crystal & space group & case & functional & remark & result \\
\hline
aqueous-phase oxidation of GeH$_{2}$(OH)-SiH$_{3}$ (a cluster representing SiGe) at the Ge-Si bond by the ClO⁻ ion & - & with 3 extra water molecules treated explicitly, 1 mol L⁻¹ etchant, oxidation via a multistep mechanism & r2SCAN-D4/SMD//B3LYP-D4 & this method missed its lab check; the change with temperature is unreliable; only the oxidant's O transfer was searched, and its Cl transfer may be much faster; ωB97M-V's barriers for Ge and SiGe are far above those from measured etch rates & common logarithm of the transition-state theory (TST) rate per bond per second in 1 molar etchant at 80 °C 4.8 \\
4H-SiC & - & antisite Si on the C sublattice paired with an Al dopant on a Si site, 4H polytype, charge 0, spin 1/2, on the quasi-cubic site of C and the quasi-cubic site of Si, about C3v symmetry, nucleus: Al with 3 C at 1.93 Å and 1 Si at 2.36 Å, part of the defect, 2.36 Å from the atom with the most spin & DD-PBE0 on HSE06 geometries & - & quadrupole coupling constant C$_{Q}$(²⁷Al) 18.9 MHz; local spin population from Voronoi analysis 0.118 electrons \\
monoclinic ZrO$_{2}$ & P2$_{1}$/c & O-site vacancy paired with a Si dopant on a Zr site, charge -1, spin 1/2, on the O site with 3 Zr at a mean 2.09 Å, about C1 symmetry, nucleus: O with 1 Si at 1.69 Å and 2 Zr at 2.10 to 2.22 Å, 1.69 Å from the atom with the most spin & HSE06 hybrid DFT & - & smallest-magnitude principal value of the ¹⁷O hyperfine tensor -20.4 MHz; ¹⁷O HFC principal value A$_{ii}$ (second largest in magnitude) -21.9 MHz; largest-magnitude principal value of the ¹⁷O hyperfine tensor -39.5 MHz; core contribution to the ¹⁷O Fermi contact term 3.80 MHz \\
solid BaF$_{2}$ & Fm-3m & etch reaction BaF2(s) + H2(g) → BaHF(g) + HF(g) & HSE06-D3(BJ)//r2SCAN+rVV10 & only r2SCAN+rVV10 has a lab check's verdict & overall energy of reaction per atom etched 6.24 eV \\
α-GaN & - & interstitial F atom paired with a Mn dopant on a Ga site, charge -1, spin 2, about Cs symmetry, nucleus: Mn with 1 F at 1.82 Å and 4 N at 1.95 to 2.08 Å, part of the defect and with the most spin & DD-PBE0 on HSE06 geometries & - & local spin population from Voronoi analysis 3.731 electrons \\
zinc blende Al0.75Sc0.25N with Zn on 8.33% of the cation sites and Ti on 8.33% of the cation sites & - & stress-free, one quasi-random Al28Sc12Ti4Zn4N48 cell & DFT-LDA & not checked against measurements & energy relative to the wurtzite phase 92.0 meV per formula unit \\
ligand redistribution Ga(CH$_{3}$)$_{3}$(g) + BBr$_{3}$(g) → Ga(CH$_{3}$)$_{2}$Br(g) + BBr$_{2}$CH$_{3}$(g) & - & - & PW6B95-D3(BJ)//ωB97X-D3(BJ) & not checked against measurements & singlet TS enthalpy relative to isolated reactants (T = 298 K) 16.6 kJ mol⁻¹ \\
amorphous In-Ga mixed oxide with a molar In-to-Ga ratio of 2:1 & - & O atom (neighbours Ga at 1.90 Å (which has 5 O), Ga at 1.99 Å (4 O), In at 2.13 Å (6 O), In at 2.43 Å (6 O); 2.79 Å from the defect) at an O vacancy (charge +2; the missing O was bonded to 1 In and 2 Ga; nearest metals Ga at 2.3 Å, Ga at 2.4 Å, In at 2.4 Å, Ga at 3.1 Å and Ga at 3.1 Å), broadening of 1 eV, energy axis shifted so the ZnO peak matches experiment & r2SCAN with a full core hole & such values missed their lab check; a learned potential made the glass; the structure isn't a minimum in HSE06; includes a lasting rearrangement of the glass & leading-edge position of the O K-edge XAS at σ$_{abs}$ = 0.25 Mb 531.44 eV; spectral centroid E$_{c}$ of the oxygen K-edge absorption in the range 528 to 548 eV 538.88 eV; location of the 1st of 4 maxima in the O K-edge absorption cross-section 532.6 eV; energy of the 2nd of 4 maxima in the oxygen K-edge X-ray absorption spectrum 534.5 eV; O K-edge XANES peak position (peak 3 of 4) 540.5 eV; 4th peak energy in O K-XANES (of 4 peaks) 546.9 eV \\
H-occupied O vacancy in amorphous In-Mg oxide with In:Mg = 5:1 & - & one H–In bond (1.79 Å) and one H–Mg bond (2.03 Å), first O neighbour of H at 2.41 Å, defect in the +1 charge state & r2SCAN meta-GGA & a learned potential made the glass; this method's wavenumbers just missed their lab check & highest H vibrational frequency in the harmonic approximation 1635 cm-1; Bader charge on H -0.50 e \\
Bi_i in amorphous La$_{2}$O$_{3}$ & - & q = +1, cell-to-cell mean & r2SCAN meta-GGA & a learned potential made the glass & Bader charge of Bi in the initial state of the migration 0.60 e; M$_{tot}$ (initial state of migration) 0.0 μB; nearest-neighbour distance of Bi in the initial state of migration 2.20 angstrom; E$_{strain}$(IS) of the amorphous host, migration -0.24 eV \\
the reaction HfCp(NH)Cl* → HfCpCl* + NH* on Hf/N-terminated HfN(100) & - & - & rev-vdW-DF2 & this method puts whole depositions too far uphill & reaction energy for separately adsorbed reactants and products 1.60 eV \\
Li-Zr co-doped wurtzite GaN with 8.33% Li and 16.7% Zr on the cation sites & - & unstressed, one Ga$_{36}$Zr$_{8}$Li$_{4}$N$_{48}$ SQS, uniform polarity inversion across the flat-layer hexagonal state & r2SCAN+rVV10 & - & transition-state cell volume normalized per cation site 23.16 Å^3; c/a (TS) 1.359; computed band-gap energy (at the transition state) 1.4 eV \\
perovskite-phase BaZrO$_{3}$ with 1 yttrium substituted for zirconium and 1 hydrogen interstitial for every 8 formula units & - & lowest-energy configuration found, zero stress, space group P1, pseudocubic axes with a ≤ b ≤ c & DFT-LDA & not checked against measurements; the cell is polar, so this may be a frozen ferroelectric's response; includes local shifts around the defects & P$_{ion}$ (formal charges) 2.7 μC/cm² \\
amorphous In-Zn mixed oxide with a molar In-to-Zn ratio of 1:5 & - & O atom (bonded to 1 In and 3 Zn; 2.94 Å from the defect) at an O vacancy (charge +2; the missing O was bonded to 1 In and 3 Zn; nearest metals Zn at 1.7 Å, Zn at 1.9 Å, Zn at 2.5 Å, In at 2.7 Å and Zn at 3.3 Å) & LAK on r2SCAN geometries & such values missed their lab check; a learned potential made the glass; includes a lasting rearrangement of the glass & ¹⁷O C_Q 2.33 MHz \\
o-HfO$_{2}$ & Pca2$_{1}$ & Sc dopant on a Hf site paired with a Mg dopant on a Hf site, charge 0, spin 1/2, about C1 symmetry, nucleus: Hf with 7 O at 2.05 to 2.21 Å, 2.16 Å from the atom with the most spin & HSE06 hybrid DFT & a lower, rearranged state exists; the electron may be partly the host's own; the isotropic part lacks core polarization & smallest-magnitude principal value of the ¹⁷⁷Hf hyperfine tensor -17.6 MHz; principal component of A(¹⁷⁷Hf) with the second-largest magnitude -18.9 MHz; hafnium-177 hyperfine interaction tensor eigenvalue farthest from zero -19.6 MHz \\
amorphous sp²-bonded BN & - & reaction B-N + H2S → B-SH + H-N of one molecule with one B-N bond, at one 1.41 Å bond picked for a low transition state, with the attacked B bonded to 3 N, and the leaving N to 3 B at angles of 112° and 123° to the bond, with the molecule beside it, before it reacts & r2SCAN+rVV10 & the glass is a bond-switching model & atoms-in-molecules (AIM) charge on the B undergoing attack 2.27 e; Bader charge q(N) of the leaving atom -2.28 e; QTAIM charge of the molecule's S atom 0.06 e; Bader charge on the transferred H atom -0.06 e \\
HfZrO4 & Pc & La on Zr's site next to Sc on Hf's site, polar orthorhombic phase, Hf and Zr in alternate (001) planes, charge -1, spin 1/2, about C1 symmetry, nucleus: Sc with 7 O at 2.03 to 2.40 Å, part of the defect, 2.09 Å from the atom with the most spin & HSE06 hybrid DFT & transition-metal guests' couplings missed their lab check; this charge is never the stable one & smallest-magnitude principal value of the ⁴⁵Sc hyperfine tensor -14.3 MHz; scandium-45 principal hyperfine parameter of second-largest magnitude -17.2 MHz; ⁴⁵Sc A-tensor principal component of largest magnitude -18.4 MHz; core-polarisation contribution to A$_{iso}$(⁴⁵Sc) 1.41 MHz \\
H$_{2}$ on EtCp-precovered (1.9 nm⁻²) Ni/Si-terminated NiSi(111) & - & surface cell area 1.54 nm² & rev-vdW-DF2 & - & total net Bader charge summed over the adsorbate atoms -0.01 e; work function shift upon adsorption 0.00 eV; harmonic ν$_{max}$ of the adsorbate 4235 cm-1 \\
Pt(001)/P4mm-PbZr$_{0.5}$Ti$_{0.5}$O$_{3}$(001)/Pt(001) junction in short circuit & - & 16 cation planes thick, ending in (Zr,Ti)O2 below and PbO above, ordered alloy, fcc Pt strained to fit the film, abrupt single-domain model, polarized toward the top interface, at the interface that the polarization points toward & r2SCAN+rVV10 & not checked against measurements & areal density of contacts between lead in the film and platinum in the electrode 6.3 per nm²; length of the shortest contact between lead in the film and platinum in the electrode 2.66 angstrom; average Pb(film)–Pt(electrode) bond length 2.66 angstrom \\
amorphous multicomponent oxide with In, Ga and Zn cations in a mole ratio of 10:1:1 & - & In atom (bonded to 5 O; to 6 O without the defect; 3.04 Å from the defect) at interstitial H (charge -1; as a hydroxyl; nearest metals Ga at 2.7 Å, Zn at 2.7 Å, In at 2.8 Å, In at 3.0 Å and In at 3.2 Å) & LAK on r2SCAN geometries & such values missed their lab check, which had only other elements; a learned potential made the glass; it may ionize in a larger cell; metals trap two of the electrons, and in HSE06 such forms are almost never as stable as charge +1; includes a lasting rearrangement of the glass; the sign means little, as η is near 1 & quadrupole coupling constant C_Q of ¹¹⁵In 180 MHz \\
initially bare β-Si3N4(10-10), after adsorbing 6.8 HBr per nm² & - & 1.32 nm² cell & r2SCAN+rVV10 & a rebuilt layer, which a real surface needn't reach & mean Bader charge before modification of surface N bonded to 1 H of the added atoms -2.32 e; ⟨q$_{Bader}$⟩ after modification, surface N coordinated by 1 added H -2.03 e; average backbond length to Si before the modification for surface N bound to 1 of the added H (intact backbonds only) 1.663 angstrom; mean d(N–Si) of intact back bonds, post-modification, surface N with 1 added H 1.704 angstrom \\
amorphous multicomponent oxide with In, Ga and Zn cations in a mole ratio of 2:1:1 & - & 18 Ga atoms, quenched sample no. 8, free of defects & r2SCAN meta-GGA & such values missed their lab check; a learned potential made the glass & mean absolute ⁷¹Ga NQCC (C_Q) over all Ga nuclei 17.5 MHz; mean abs(C_Q) of ⁷¹Ga (11 sites, Ga–O CN = 4) 18.4 MHz; mean abs(C_Q) of ⁷¹Ga (7 sites, Ga–O CN = 5) 16.2 MHz \\
the gas-phase silylation Sc(Me-amd)Cp2 + SiH4 → Sc(SiH3)Cp2 + HMe-amd & - & HMe-amd: N,N'-dimethylacetamidine, Me-amd: N,N'-dimethylacetamidinate & transition-state theory with Eckart tunneling on PBE0-D3(BJ)//ωB97X-D3(BJ) & not checked against measurements & log10 k at 100 °C (high-pressure limit, k in cm³ molecule⁻¹ s⁻¹) -30.2; log10 k at 200 °C (high-pressure limit, k in cm³ molecule⁻¹ s⁻¹) -26.0; log10 k at 300 °C (high-pressure limit, k in cm³ molecule⁻¹ s⁻¹) -23.8; log10 k at 400 °C (high-pressure limit, k in cm³ molecule⁻¹ s⁻¹) -22.3 \\
wurtzite AlN & - & N-site vacancy paired with a Ge dopant on an Al site, net magnetization 1 μB (q = -1), 0 μB (q = -2), metastable geometry for q = -1 & HSE06 hybrid DFT & one charge is never the lowest (negative U); such values missed their lab check & lattice relaxation energy in charge state -1, starting from the relaxed structure of charge state -2 0.94 eV; S$_{HR}$ in charge state -1, from the geometry of charge state -2 27; effective harmonic phonon energy of the q = -1 potential energy curve in the -1/-2 configuration coordinate diagram 29 meV; lattice relaxation energy in charge state -2, starting from the relaxed structure of charge state -1 0.98 eV; S$_{HR}$ in charge state -2, from the geometry of charge state -1 29; effective harmonic phonon energy of the q = -2 potential energy curve in the -1/-2 configuration coordinate diagram 28 meV \\
(101) surface of α-cristobalite SiO$_{2}$ with 4.9 Q³ silanols per nm² & - & reaction O-AlEt2* + H → O-AlEt* + C2H6 (ligand's removal by a hydrogen atom; following O-H* + AlEt3 → O-AlEt2* + C2H6; the grafted Al is bonded to one O and one OH of the surface), 1.63 nm² supercell & r2SCAN+rVV10 & - & highest occupied level of the slab relative to the vacuum level after the reaction and removal of any gaseous product -4.15 eV; slab ε$_{LUMO}$ referenced to the vacuum level (after the step, any evolved gas removed) -2.12 eV; change in outward dipole moment per cell from the pre-reaction to the post-reaction surface (any gaseous product removed) -0.01 e Å \\
gaseous In(NH2)(NHtBu)2⁺ & - & doublet, cation of: amidobis(tert-butylamido)indium & ωB97X-D3(BJ) & - & lowest Hirshfeld spin population on one tert-butylamido ligand 0.00; highest Hirshfeld spin population on one tert-butylamido ligand 0.97 \\
polar Pca2₁ phase of ZrO$_{2}$ with 6.25 cat.% Ca and 6.25 cat.% W & - & fully relaxed, one Zr$_{28}$Ca$_{2}$W$_{2}$O$_{64}$ SQS, uniform switching through the tetragonal P4_2/nmc structure & r2SCAN+rVV10 & - & transition-state cell volume normalized per cation site 34.26 Å^3; computed band-gap energy (at the transition state) 3.2 eV \\
oxidative addition reaction Pt(CH$_{3}$)$_{2}$(CO) + CH$_{3}$OH → PtH(CH$_{3}$O)(CH$_{3}$)$_{2}$(CO) in the gas phase & - & - & ωB97M-V//ωB97X-D3(BJ) & - & Eckart transmission coefficient for the highest-energy transition state at 100 °C 1.6; Eckart transmission coefficient for the highest-energy transition state at 200 °C 1.3; Eckart transmission coefficient for the highest-energy transition state at 300 °C 1.2; Eckart transmission coefficient for the highest-energy transition state at 400 °C 1.1 \\
initially unpassivated ruthenium (10$\bar{1}$0) surface with sulfur adsorbed to an areal density of 1.1 atoms/nm² & - & reaction H2S(g) → S(surface) + H2(g), 0.92 nm² surface cell & rev-vdW-DF2//r2SCAN+rVV10 & r2SCAN+rVV10 missed its lab check; r2SCAN+rVV10's magnetism here may be an artefact & average reaction energy from zero to this coverage -2.83 eV \\
gas-phase protolysis Pt(CH3)3Cp + CH3C(O)OH → Pt(CH3C(O)O)(CH3)2Cp + CH4 & - & - & ωB97M-V//ωB97X-D3(BJ) & this method missed its lab check on transition metals' reaction enthalpies & enthalpy of reaction at 298 K -18.3 kJ mol⁻¹; reaction Gibbs energy Δ$_{r}$G at 100 °C and 1 bar -1.7 kJ mol⁻¹; reaction Gibbs energy Δ$_{r}$G at 200 °C and 1 bar 3.0 kJ mol⁻¹; reaction Gibbs energy Δ$_{r}$G at 300 °C and 1 bar 7.8 kJ mol⁻¹; reaction Gibbs energy Δ$_{r}$G at 400 °C and 1 bar 12.7 kJ mol⁻¹ \\
orthorhombic RhSi & Pnma & W diffusing by the vacancy mechanism, Rh-site species + V_Rh pair, cell setting with b < a < c & r2SCAN meta-GGA & - & net atomic charge of W from Bader analysis, lowest-energy state 0.25 e; magnetic moment of the tungsten atom in the minimum-energy configuration 0 μB; relaxation volume Ω$_{rel}$ of the lowest-energy state 0.0 Å^3; d$_{min}$(W-Si) in the lowest-energy configuration 2.44 angstrom; d$_{min}$(W-Rh) in the lowest-energy configuration 2.96 angstrom \\
gaseous CdBr2 & - & corresponding to the crystal of space group P63mc with a primitive cell of 2 formula units & rev-vdW-DF2 & - & molecular dipole moment 0.00 D; smallest harmonic vibrational wavenumber ν̃_min 61 cm-1 \\